Computed values

r2SCAN+rVV10 predicts that stannite Cu2HgSiTe4 has a net magnetization of 0.00 Bohr magnetons per atom. Boltzmann equation in PET-OMat, on a structure that the potential relaxed and DFT didn't predicts that cubic Gd3YO6 (space group #206) (temperature: 300) has an average phonon linewidth-to-frequency ratio at 300 K from the Boltzmann transport equation with a machine-learned interatomic potential of 1.93 % and a four-phonon scattering fraction for heat-carrying phonons at 300 K (BTE, MLIP) of 2.9 %. B3LYP predicts that tetragonal Zn2HfO4 (space group #91) has a computed bandgap of 4.78 eV. r2SCAN+rVV10 predicts that a (100)-oriented rock-salt protactinium carbide surface has a γ_surf of 1.67 J/m2. phonons alone in r2SCAN, at 300 K gives Ag2Au8In (space group C2/m) an electron mean free path λ at 300 K (r2SCAN) of 17.1 nm. r2SCAN, with independent particles predicts that MnPt7 (space group P4/mmm) has a 365 nm k value of the film of 3.31 and a thin-film refractive index (n) at λ = 365 nm of 1.66. r2SCAN+rVV10 predicts that a (111)-oriented monoclinic TlAgHgSe3 surface (space group #8) has a γ_surf of 0.38 J/m2. HSE06, with r2SCAN's spin-orbit correction predicts that Rb2S3 (space group Cmc21) has a computed bandgap of the photodiode absorber of 2.39 eV. phonons at Γ and the response to a field (r2SCAN+rVV10) gives Pb2Te3 (space group C2/c) a static dielectric constant used in AMSET of 75.1 and an effective phonon energy for polar optical scattering of 12 meV. r2SCAN+rVV10 predicts that a (110)-oriented monoclinic Ag2HgSiTeSe3 surface (space group #8) has a γ_surf of 0.37 J/m2. DFT (r2SCAN) gives cubic Sc3AsTe3 (space group #214) a density of 5.22 g cm⁻³, an energy relative to the most stable decomposition products of 22 meV/atom, a cohesive energy (E_coh) of 4.57 eV/atom and a total density of states (TDOS) at EF of 0.05 per eV per atom. DFT (r2SCAN) predicts that AgSb2F12 (space group P-1) has a density of 4.43 g cm⁻³, an energy relative to the most stable decomposition products of -15 meV/atom and a cohesive energy (E_coh) of 3.47 eV/atom. r2SCAN+U gives a (10-10)-oriented 2H-copper aluminum dioxide surface a γ_surf of 1.15 J/m2. r2SCAN+DMFT at 600 K with a fixed double counting predicts that Mn3Os13 (space group Amm2) has a relative resistivity variation (assumed scattering rate 1/τ → 0.1/τ) of 53 %. DFT (r2SCAN) predicts that orthorhombic CaW2B6 (space group #71) has a computed bandgap of 0.00 eV. HSE06+D3 gives rhombohedral Dy2GeCl2 (space group #166) (remark: 4f moments left out) a net magnetization of 0.00 Bohr magnetons per atom.